Computed values

Calculations on AlI adsorbed on the Al/Co-terminated CoAl(110) surface with r2SCAN+rVV10//rev-vdW-DF2 (remark: the same calculation in rev-vdW-DF2 missed its lab check; the slab's lower magnetic state isn't used) yield an adsorption energy (negative if bound) of -3.61 eV and a formation energy (against Al(s), HI(g) and H2(g)) of -2.75 eV.

Calculations on NH3 adsorbed on AlN(10-10), with one F on each top Al and one H on each top N (coverage 1.08 per nm², intact) with r2SCAN+rVV10 (remark: not checked against measurements) yield an adsorption energy (negative if bound) of -0.67 eV.

Calculations on adsorbed NF3 on alpha-cristobalite SiO2(101), 4.9 single SiOH/nm² (molecular adsorbate, areal density 0.61 nm⁻²) with rev-vdW-DF2//r2SCAN+rVV10 (remark: the same calculation in r2SCAN+rVV10 missed its lab check) yield an adsorption energy (negative if bound) of -0.18 eV.

With r2SCAN+rVV10//rev-vdW-DF2, we obtain for BF3(ads) on Mo(321) (remark: the same calculation in rev-vdW-DF2 missed its lab check) an adsorption energy (negative if bound) of -1.04 eV and a formation energy (against HF(g), BH3(g) and H2(g)) of -5.34 eV.

Calculations on SiMe3Cl adsorbed on aminated monoclinic HfO2(001), with 3.8 bridging NH2 and 3.8 bridging OH per nm² (coverage 0.95 per nm², intact) with ωB97M-V//r2SCAN+rVV10 (remark: not checked against measurements; the surface is metastable, as it has a lower form; at best metastable, as a reacted form is lower in r2SCAN+rVV10) yield an adsorption energy (negative if bound) of -0.59 eV.

Calculations on CoCp(CO)2 adsorbed on Si(100)-(2×1), with one H on each dimer atom (molecular adsorbate, areal density 0.85 nm⁻²) with r2SCAN+rVV10 (remark: not checked against measurements) yield an adsorption energy (negative if bound) of -0.43 eV.

Calculations on CoCp2 adsorbed on fluorinated α-Al2O3(0001), with 15.3 bridging F per nm² (coverage 0.73 per nm², intact) with rev-vdW-DF2//r2SCAN+rVV10 (remark: not checked against measurements) yield an adsorption energy (negative if bound) of -0.34 eV.

With RPBE-D3//r2SCAN+rVV10, we obtain for EtOH adsorbed on fluorinated monoclinic ZrO2(-111), with 18.0 F per nm² (coverage 0.75 per nm², intact) (remark: not checked against measurements; the surface is metastable, as it has a lower form; a bond of the surface opens) an adsorption energy (negative if bound) of -0.98 eV.

With HSE06-D3//r2SCAN+rVV10, we obtain for ZrCl4 on hydroxyl-covered wurtzite ZnO (10-10) with μ1-OH, bridging OH and H2O densities of 3.0, 3.0 and 3.0 nm⁻², respectively (molecular adsorbate, areal density 0.75 nm⁻²) (remark: not checked against measurements; a bond of the surface opens) an adsorption energy (negative if bound) of -2.41 eV.

Calculations on AlMe2Cl adsorbed on β-Si3N4(0001) with 6.0 OH and 6.0 NH per nm² (molecular adsorbate, areal density 0.67 nm⁻²) with rev-vdW-DF2//r2SCAN+rVV10 (remark: not checked against measurements; counts from the monomer, though the vapour can be largely dimers; the surface is metastable, as it has a lower form; a bond of the surface opens) yield an adsorption energy (negative if bound) of -1.42 eV.

With vdW-DF2, we obtain for adsorbed WCl6 on bare Ir(111) (molecular adsorbate, areal density 0.98 nm⁻²) (remark: the same calculation in r2SCAN+rVV10 missed its lab check; at best metastable, as a reacted form is lower in r2SCAN+rVV10) an adsorption energy (negative if bound) of -1.49 eV.

With RPBE-D3//r2SCAN+rVV10, we obtain for O2 adsorbate on a clean bixbyite Y2O3(111) slab (molecular adsorbate, areal density 0.52 nm⁻²) (remark: not checked against measurements) an adsorption energy (negative if bound) of -0.18 eV.

With optB88-vdW//rev-vdW-DF2, we obtain for Cu(iPr-amd) adsorbed on Al-terminated θ-CuAl2(001) precovered with 6.6 CH3 per nm² (1.83 nm² cell, iPr-amd: N,N'-diisopropylacetamidinate) (remark: the same calculation in rev-vdW-DF2 missed its lab check on clean surfaces; the surface itself rearranges; the layer rearranges into a higher form than its reference, and a lower one may exist) an adsorption energy (negative if bound) of -3.49 eV and a change in adsorption energy from the clean surface (positive if weaker) of 0.94 eV.

With RPBE//rev-vdW-DF2, we obtain for SiHCl3 adsorbed on the Ni/Si-terminated NiSi(111) surface (remark: the same calculation in rev-vdW-DF2 missed its lab check) an adsorption energy (negative if bound) of 0.21 eV and a formation energy (against HCl(g), SiH4(g) and H2(g)) of -1.93 eV.

Calculations on Zr(NEtMe)4 adsorbed on bare cubic TaN(100), distorted (molecular adsorbate, areal density 0.65 nm⁻²) with rev-vdW-DF2 (remark: the same calculation in r2SCAN+rVV10 missed its lab check; the thin slab distorts; the surface is metastable, as it has a lower form) yield an adsorption energy (negative if bound) of -3.28 eV.

With r2SCAN+rVV10, we obtain for clean TiN(100) with adsorbed HBr (molecular adsorbate, areal density 0.86 nm⁻²) (remark: this method missed its lab check; the program warned about an electronic state; at best metastable, as a reacted form is lower in r2SCAN+rVV10) an adsorption energy (negative if bound) of -0.30 eV.

Calculations on SiF4 adsorbed on a clean amorphous InGaZnO4 surface (molecular adsorbate, areal density 0.86 nm⁻²) with r2SCAN+rVV10 (remark: not checked against measurements; one small patch, and a learned potential made the glass) yield an adsorption energy (negative if bound) of -2.02 eV.

With HSE06-D3//r2SCAN+rVV10, we obtain for AlCl3 adsorbed on GaN(0001), with H on three in four of the top Ga atoms (molecular adsorbate, areal density 0.95 nm⁻²) (remark: not checked against measurements; partly dissociated, with a bond stretched by over 18%; the slab has an unscreened polarization field; counts from the monomer, though the vapour can be largely dimers; a bond of the surface opens) an adsorption energy (negative if bound) of -2.57 eV.

Calculations on WCl5/chlorinated rutile-TiO2(110) (Cl_t 2.6 nm⁻², Cl_br 2.6 nm⁻²) (molecular adsorbate, areal density 0.87 nm⁻²) with r2SCAN+rVV10 (remark: not checked against measurements; the gap nearly closes, so it's sensitive to the cell and method; depends on the slab's thickness) yield an adsorption energy (negative if bound) of -1.20 eV.

With RPBE//rev-vdW-DF2, we obtain for SiClF3(ads) on CoSi2(111) with Si termination (remark: the same calculation in rev-vdW-DF2 missed its lab check) an adsorption energy (negative if bound) of 0.12 eV and a formation energy (against HF(g), SiH4(g), HCl(g) and H2(g)) of -4.04 eV.

Calculations on Ta(CH3O)5 on Al-terminated Al3Ta(110) with 17.2 preadsorbed Al atoms per nm² (1.86 nm² surface supercell) with rev-vdW-DF2 (remark: this method missed its lab check on clean surfaces) yield an adsorption energy (negative if bound) of -2.15 eV.

Calculations on CH3CH(CH3)CH3(ads) on RuAl(100) with Al termination with r2SCAN+rVV10//rev-vdW-DF2 (remark: the same calculation in rev-vdW-DF2 missed its lab check) yield an adsorption energy (negative if bound) of -0.38 eV and a formation energy (against CH4(g) and H2(g)) of 1.78 eV.

Calculations on HCN/C54-TiSi2(131) (Si/Ti-terminated, axis convention a < b < c) with optB88-vdW//rev-vdW-DF2 (remark: the same calculation in rev-vdW-DF2 missed its lab check; the surface itself rearranges) yield an adsorption energy (negative if bound) of -2.12 eV and a formation energy (against CH4(g), NH3(g) and H2(g)) of 0.98 eV.

With r2SCAN+rVV10//rev-vdW-DF2, we obtain for the BH2OCH(CH2N(CH3)2)(CH3) adsorbate on the Ni(111) slab (remark: the same calculation in rev-vdW-DF2 missed its lab check) an adsorption energy (negative if bound) of -2.09 eV and a formation energy (against BH3(g), H2O(g), CH4(g), NH3(g) and H2(g)) of 1.08 eV.